First-principles data

DFT-PBE run on Li3CoAl (P4mm) finished: theoretical density = 2.27 g/cm3, E_compound − E_competing phases = 100 meV atom⁻¹, cohesion energy = 2.79 eV atom⁻¹, N(E_F) = 0.53 per eV per atom